r2SCAN gives tetragonal MnGeO₄ [P4/m, no. 83] a density of 4.70 g/cm³, an energy above competing phases of 43 meV/atom and a cohesive energy of 4.95 eV/atom. r2SCAN+U gives the (100) facet of monoclinic CuGeO₃ (copper metagermanate) [P2₁/c, no. 14] an ionization potential of 7.26 eV.